Formula; Space group; Functional; Remark; Result
tetragonal Ni1 V1; P4/mmm, #123; GGA-PBEsol; -; "density of states N(E) averaged over approximately E_F ± 0.2 eV 0.923 states/eV per atom; mean magnitude of the group velocity on the Fermi surface 3.683 10⁵ m/s"
C30H36Br2N2O4; P-1; r²SCAN+D4; doubtful; effective mass of electrons 5.37 m0